Calculated properties

Calculations on a Ru atom (bonded to 9 Ru at 2.56 to 2.73 Å and 1 Al at 2.60 Å; in the electrode's outer plane) in a stack of Ru/a-Al2O3/Ru junction with (0001)-oriented electrodes with PBEsol ΔSCF on r²SCAN geometries (remark: atoms' shifts narrowly missed their lab check; one small model of the interface; the stack has a lower, rebuilt form) yield an offset of the solid's Fermi-referenced Ru 3d binding energy from the vacuum-referenced Ru 3d ionization energy of gaseous RuO4 of -15.03 eV, a relative Ru 3d binding energy (mean line inside the electrode set to zero) of -0.45 eV, an initial-state component of the ruthenium 3d chemical shift from the mean peak position inside the electrode of -0.41 eV and a final-state relaxation contribution to the Ru 3d binding-energy shift with respect to the average line inside the electrode of -0.04 eV.
Calculations on the gas-phase reaction Mo(cyclo[CH2CHCHCHCHCHCH])(CO)2 + Si(OH)3(Si(OH)3) → Mo(cyclo[CH2CHCHCHCHCHCH])(Si(OH)3)2(CO)2 (second reactant: a molecular model of an oxygen vacancy, which is an Si-Si bond; surface modeled: silica) with PBE0-D3(BJ)//ωB97X-D3(BJ) (remark: not checked against measurements) yield a ΔH_rxn at 298 K of -162.2 kJ/mol.
With r²SCAN, we obtain for an O atom (bonded to 1 In and 3 Zn; 3.18 Å from the defect) (the higher in coupling of 2 such) at an O vacancy holding one H (charge -1; as H on metal; the missing O was bonded to 3 In and 2 Zn; nearest metals In at 1.8 Å, Zn at 2.1 Å, In at 2.3 Å, In at 2.8 Å and Zn at 2.9 Å) in a-In-Zn-O (cation ratio In:Zn = 1:2) (remark: such values missed their lab check; a learned potential made the glass; it may ionize in a larger cell; metals trap two of the electrons, and in HSE06 such forms are almost never as stable as charge +1) a ¹⁷O C_Q of 2.15 MHz and a quadrupole asymmetry parameter η of 0.52.
Calculations on the reaction Ru(EtCp)2* → Ru(cyclo[C(CH2CH3)CCHCHCH])(EtCp)* + H* on Ru(10-15) precovered with 1.2 (EtCp) per nm² (lateral cell area: 1.69 nm²) with harmonic transition-state theory on rev-vdW-DF2 (remark: this method missed its lab check on clean surfaces' barriers; may be too fast, as any rise to the separated fragments isn't counted) yield a log10 of the probability of reaction per impinging gas molecule at 300 °C, provided the layer does not block it of 0.0.
With r²SCAN molecular dynamics, we obtain for the recoil ejection of SiF from the surface of β-Si3N4(0001) with 6.0 F and 6.0 NH per nm² (kick 50° from the outward normal at a random open azimuth to the group SiF as a whole, which has 3 Si-N bonds to the surface and whose Si lies 1.28 Å below the highest atom, 1.50 nm² cell at 0 K, one trajectory after a recoil of 27.73 eV) an outward normal displacement Δz of SiF at 7.63 fs of 0.50 Å, an outward normal displacement Δz of SiF at 16.32 fs of 1.01 Å, an outward normal displacement Δz of SiF at 26.3 fs of 1.51 Å, an outward normal displacement Δz of SiF at 38.73 fs of 2.02 Å, an outward normal displacement Δz of SiF at 53.32 fs of 2.52 Å and an outward normal displacement Δz of SiF at 70.2 fs of 3.01 Å.
With HSE06 ΔSCF on r²SCAN geometries, we obtain for an O atom (neighbours Ga at 1.85 Å (which has 4 O), Ga at 2.00 Å (4 O), In at 2.21 Å (6 O), In at 2.32 Å (5 O); 3.21 Å from the defect) at interstitial H (charge -1; as H on metal; nearest metals In at 1.8 Å, In at 1.9 Å, Ga at 2.9 Å, Ga at 3.0 Å and Ga at 3.1 Å) in amorphous In-Ga-Zn oxide (In:Ga:Zn = 3:2:1) (remark: not checked against measurements; a learned potential made the glass; usually not the lowest form at this charge; includes a lasting rearrangement of the glass; without the cell's charged background, about 0.2 eV higher per unit of positive charge) an O 1s BE shift vs. mean O BE of the defect-free film of 0.43 eV.
With rev-vdW-DF2, we obtain for the band of the skeletal bend at Si bonded to C and three O (mixed with the symmetric Si-O stretch of O bonded to two Si; the higher in wavenumber of 2 such; one mode per cell) at the reacting site after the step O-H* + SiPh(OMe)3 → O-SiPh(OMe)2* + MeOH on amorphous SiO2 surface with 4.1 OH groups per nm² (A_cell = 1.5 nm²) (remark: not checked against measurements; one small patch, and a learned potential made the glass; the product may have lower forms; less sure, as it couples to atoms that were held) a surface-normal component of the infrared intensity per cell of 8.9 km/mol.
With r²SCAN on HSE06 geometries, we obtain for Cd on Al's site in wurtzite AlN in P63mc (charge +1, spin 1, about C1 symmetry, nucleus: N with 3 Al at 1.89 to 1.92 Å and 1 Cd at 2.20 Å, with the most spin, mean of 2 alike) (remark: in a test radical the isotropic part was over 25% off the all-electron value) an a_iso(¹⁴N) of 13.8 MHz and an axial part b of the ¹⁴N hyperfine interaction (A∥ = a_iso + 2b) of 11.7 MHz.
With HSE, we obtain for P21/c Hf0.5Zr0.5O2 with 3.12% of the cations replaced by Zn and 3.12% by W (zero stress, one Hf15Zr15ZnWO64 special quasirandom structure (SQS)) (remark: not checked against measurements) a shortest cell edge in the pseudocubic setting of 5.132 Å, an intermediate edge length of the pseudocubic cell of 5.173 Å and a longest pseudocubic axis of 5.310 Å.
Calculations on rutile TiO2 with 1 Nd for Ti and 1 interstitial H in 16 formula units (lowest arrangement found, stress-free, space group P1, the ideal rutile cell's axes a ≤ b) with r²SCAN+rVV10 (remark: not checked against measurements; the rutile cell is partly reconstructed; the rutile cell can't hold a distortion that may lower it; undoped rutile TiO2 comes out much too soft; includes local shifts around the defects) yield a mean polar off-centring of titanium along the a axis of 0.006 Å, an avg. Ti polar shift ∥ b of 0.030 Å and a mean Ti polar displacement along the c axis of 0.033 Å.
Calculations on the Au(Si)-Bi(Si) complex in diamond cubic Si in Fd-3m (charge +1, spin 3/2, about C3v symmetry, nucleus: Si with 3 Si at 2.34 Å and 1 Bi at 2.62 Å, 4.41 Å from the atom with the most spin, mean of 3 alike) with DD-PBE0 on HSE06 geometries (remark: the ground state is unsure; the isotropic part lacks core polarization) yield an isotropic HFCC of ²⁹Si of -1.38 MHz and an axial spin-dipolar term b of the ²⁹Si A-tensor (A∥ = a_iso + 2b) of -2.37 MHz.
With GGA-PBEsol, we obtain for Pt(111) biaxially stretched by 1.5% an electron work function of 5.8 eV.
Calculations on isolated Au(ads) at step B (triangular microfacet) of Al(111) with transition-state theory on r²SCAN+rVV10 (remark: this method missed its lab check on barriers; only a scale, as the barrier is under 3 kT) yield a rate constant k(250 °C) per path for terrace hops of 1.3e+11 s⁻¹ and a rate constant k(400 °C) per path for terrace hops of 2.3e+11 s⁻¹.
Calculations on hydroxylated monoclinic ZrO2(001), with 7.5 bridging OH per nm², after replacing 1.9 OH per nm² by Cl (A = 1.07 nm² per surface cell) with HSE06//r²SCAN+rVV10 yield a shift of the vacuum level from the unmodified surface, relative to the potential deep in the slab of 0.65 eV.
Calculations on the sublimation Au3(C5HF6N2)3(s) → Au3(C5HF6N2)3(g) (C5HF6N2 has SMILES FC(F)(F)c1cc(C(F)(F)F)[n-]n1) (molecular crystal, SG P-1, 2 f.u./primitive cell) with r²SCAN+rVV10//rev-vdW-DF2 (remark: the same calculation in rev-vdW-DF2 missed its lab check on differences between like compounds) yield an electronic energy change on sublimation (no vibrational terms) of 204.7 kJ/mol and a ΔH_subl at 298 K (est., static energy less 2RT) of 199.7 kJ/mol.
With r²SCAN with semicore states, we obtain for an O atom (bonded to 1 In and 2 Ga at 1.84 to 2.14 Å) in a-In-Ga-O (cation ratio In:Ga = 1:2) (no defects, quench #6) (remark: such values missed their lab check; a learned potential made the glass) a ¹⁷O C_Q of 6.61 MHz.
With PBEsol ΔSCF on r²SCAN+rVV10 geometries, we obtain for a C atom (bonded to 3 H and N; one of 6 alike) of intact adsorbed SiH(NMe2)3 on fluorinated m-HfO2(-111) at a coverage of 18.3 F atoms nm⁻² (surface coverage 0.76 nm⁻²) (remark: not checked against measurements; the surface is metastable, as it has a lower form; a bond of the surface opens) a C 1s core-level shift relative to C bonded to 3 H and N in gas-phase SiH(NMe2)3 of 1.83 eV.
With rev-vdW-DF2, we obtain for SiCl4 adsorbed on Ni/Si-terminated NiSi(111) precovered with 1.9 (Cp) per nm² (1.54 nm² cell) a q_ads (Bader) of -0.05 e, a work function shift upon adsorption of 0.17 eV and a harmonic ν_max of the adsorbate of 587 cm^-1.
Calculations on the reaction Si2H6* → 2 SiH3* on Si-terminated CoSi2(111) precovered with 3.4 acac per nm² (1.49 nm² cell, acac: acetylacetonate) with harmonic transition-state theory on optB88-vdW//rev-vdW-DF2 (remark: the same calculation in rev-vdW-DF2 missed its lab check on clean surfaces' barriers; the layer has a lower arrangement that the search missed; the barrier may be too high, as the path starts above the reactants' lowest state; the surface itself rearranges; the layer rearranges into a higher form than its reference, and a lower one may exist; the barrier may be too low, as DFT didn't follow the whole path) yield a log10 k_fwd (s⁻¹) at 200 °C of -5.7, a log10 k_fwd (s⁻¹) at 300 °C of -2.7, a log10 k_fwd (s⁻¹) at 400 °C of -0.5 and a log10 of the probability of reaction per impinging gas molecule at 300 °C, provided the layer does not block it of -14.4.
Calculations on interstitial H near the interfaces of the Hf0.5Zr0.5O2/SiO2 stack on Si(001) (0.7 Å into the amorphous SiO2 from interface 2, the first interface of SiO2 with Hf0.5Zr0.5O2, bonded to 1 O at charge +1, bonded to 1 Hf + 1 Zr at charge -1) with HISS (remark: one site in one model; its depth differs with its charge; the same calculation in HSE06 missed its lab check) yield an energy of the +1/-1 charge transition level above the valence-band maximum of silicon of 0.68 eV.
Calculations on Mg_Ga + H near the interface of amorphous Al2O3 on amorphous InGaZnO4 (2.3 Å into the a-InGaZnO4 from interface 1) with TASK (remark: one site in one model; one charge is only metastable; includes a wider rearrangement of the stack; involves a charge at which the stack's own anions bond to each other; the same calculation in HSE06 missed its lab check) yield an Et − Ev (+2/0), a-InGaZnO4 of -0.06 eV.
With r²SCAN, we obtain for P on C's site next to a vacancy of Si in 4H-SiC in P63mc (4H polytype, charge -3, on the Si site with 4 C at 1.88 to 1.89 Å and the C site with 4 Si at 1.89 Å, atom: C with 3 Si at 1.78 Å, 2.1 Å from the defect) a ground-state partial charge on carbon from Bader analysis of -2.62 e and a defect-induced change in the Bader charge on carbon of 0.11 e.
With r²SCAN with semicore states, we obtain for an O atom (bonded to 2 Ga and 1 Zn at 1.82 to 1.99 Å) (the lower in coupling of 2 such) in a-Ga-Zn-O (cation ratio Ga:Zn = 5:1) (no defects, quench #3) (remark: such values missed their lab check; a learned potential made the glass) a ¹⁷O C_Q of 5.74 MHz.
Calculations on an O atom (bonded to 2 In and 1 Ga; 3.68 Å from the defect) at an O vacancy holding one H (charge -1; as H on metal; the missing O was bonded to 3 In and 1 Ga; nearest metals In at 1.8 Å, Ga at 1.9 Å, In at 2.4 Å, In at 2.8 Å and In at 3.4 Å) in amorphous In-Ga-Zn oxide (In:Ga:Zn = 10:1:1) with HSE06 on r²SCAN geometries (remark: such values missed their lab check; a learned potential made the glass; it may ionize in a larger cell; metals trap two of the electrons, and in HSE06 such forms are almost never as stable as charge +1) yield a ¹⁷O C_Q of 5.72 MHz.
With LAK on r²SCAN geometries, we obtain for an In atom (bonded to 4 O; to 5 O without the defect; 2.48 Å from the defect) at an O vacancy holding one H (charge +1; as H on metal; the missing O was bonded to 2 In and 1 Ga; nearest metals Ga at 1.8 Å, In at 2.5 Å, In at 2.5 Å, Zn at 3.2 Å and In at 3.6 Å) in amorphous In-Ga-Zn oxide (In:Ga:Zn = 5:1:6) (remark: such values missed their lab check, which had only other elements; a learned potential made the glass) a ¹¹⁵In C_Q of -371 MHz.
With DD-r²SCAN, we obtain for the Ag(Zn)-Li(Zn) complex in wurtzite ZnO in P63mc (lowest-energy structure taken separately for each charge) (remark: not checked against measurements) an algebraically smallest eigenvalue of Pij, the elastic dipole tensor, in the 0 charge state (positive if the crystal expands) of 1.6 eV, a middle principal value of the elastic dipole tensor Pij at q = 0 (positive = expands the crystal) of 3.1 eV and a P1 in the 0 charge state (elastic dipole principal values ordered P1 ≥ P2 ≥ P3, positive for dilatation of the crystal) of 7.0 eV.
With DD-PBE0 on HSE06 geometries, we obtain for Be on C's site next to Be on C's site in C in Fd-3m (charge 0, spin 1, about C3v symmetry, nucleus: C with 3 C at 1.50 to 1.57 Å and 1 Be at 1.60 Å, 2.99 Å from the atom with the most spin, mean of 3 alike) an isotropic HFCC for ¹³C of 10.5 MHz, a dipolar ¹³C hyperfine coupling constant T (A∥ = a_iso + 2T) of 4.83 MHz and a net spin within the atom's Voronoi cell of 0.072 electrons.
Calculations on the band of the C-C stretch of CH3 bonded to C (mixed with the rock of CH3 bonded to C; the lower in wavenumber of 2 such; 2 modes per cell) at the reacting site after the step O-H* + Si(OEt)4 → O-Si(OEt)3* + EtOH on amorphous InGaZnO4 surface with 6.9 OH groups per nm² (A_cell = 1.2 nm²) with rev-vdW-DF2 (remark: such values missed their lab check in r2SCAN+rVV10; one small patch, and a learned potential made the glass; the product may have lower forms) yield an intensity-weighted ⟨ν̃_harm⟩ of 921 cm^-1.
With optB88-vdW//rev-vdW-DF2, we obtain for CoCl* on Al/Co-terminated CoAl(110) precovered with 5.5 C2H5/nm² (lateral cell area: 0.91 nm²) (remark: the same calculation in rev-vdW-DF2 missed its lab check on clean surfaces; the program warned about an electronic state; the search may have missed a lower arrangement of the layer) an energy of formation from Co(s), HCl(g) and H2(g) of -0.39 eV and a change in adsorption energy relative to the clean surface (positive = weaker binding) of 0.27 eV.
Calculations on a Si dangling bond (backed by three Si) with added S near the interface of SiO2 on Si0.75Ge0.25(001) strained to Si (0.8 Å deep in Si0.75Ge0.25, measured from interface 2) with r²SCAN (remark: one site in one model; the site was built around H, so may be tight; a lower structure may be missing; the passivant also bonds to other atoms; the defect moves or rebonds away from this site; not checked against measurements) yield an Eb vs. free S atom (EF = EV of Si0.75Ge0.25, positive when bound) of 3.90 eV and a BE w.r.t. free S atom (positive = bound, midgap EF in Si0.75Ge0.25) of 3.61 eV.
With r²SCAN-D4//ωB97X-D3(BJ), we obtain for the gas-phase dissociative ionization e⁻ + RhCp(vtms)(CO) → Rh(vtms)(CO) + Cp⁺ + 2 e⁻ (vtms: vinyltrimethylsilane) (remark: not checked against measurements) a thermodynamic energy threshold E_thr at 0 K of 11.67 eV.
With r²SCAN, we obtain for Ag(Au) in AuAl2 in Fm-3m (remark: not checked against measurements) a defect formation energy of dissolved Ag, chemical potentials fixed by bulk Ag and bulk Au of 1.48 eV.